Calculated properties

Compound; System; Functional; Remark; (0/-1) charge transition level above the VBM of amorphous In2O3 [eV]
interstitial H near the interface of amorphous HfO2 on amorphous In2O3; 3.4 Å into the amorphous HfO2 from interface 1, bonded to 1 O at charge +1, bonded to 2 Hf at charge -1; HISS; "one site in one model; a metastable level in HSE06; not converged with the cell's size; its depth differs with its charge; the same calculation in HSE06 missed its lab check"; 0.94